First-principles data

Al3P2Sb (P3m1, #156) / PET-OMAD-S+D3(BJ) (machine-learned potential) / bulk modulus: 73 GPa
GeSn5N8 (I-4) / DFT (PBE) / bulk modulus: 89 GPa
Cs4PCl (P-6m2, #187) / PET-MAD-S 1.6 (machine-learned potential) / bulk modulus: 13 GPa
MoSi4C5 (P3m1, #156) / GFN1-xTB (tight binding) / bulk modulus: 171 GPa